crystal, symmetry, system, functional, remark, result
tetragonal potassium niobium oxide, -, "neutral vacant O site (next to 1 Nb), 30-atom supercell", DFT-r2SCAN, "doubtful: the cells may differ in a second way, such as a distortion that only some of them made, so their differences needn't come from the stated change", maximum host-atom displacement 0.273 Å
LaCoCuSi2, "I-4m2, No. 119", "substitutional Ni on the Co site, 1-in-5 replacement", DFT-PBEsol, -, cell parameter a 4.083 Å; unit cell dimension c 9.688 Å; average bond length at the dopant site (4 nearest neighbors) 2.366 Å; lattice volume change on a per-atom basis 0.101 %